First-principles data

| Formula | Space group | Case | Method | Migration barrier for Li by vacancies along the easiest path, by HSE06 [eV] |
|---|---|---|---|---|
| LiMn2O4 | #198 | ion: Li, by: vacancy, directions: 1 | a search for hops corrected in HSE06 (with a learned potential, which alone relaxed some or all structures) | 0.76 |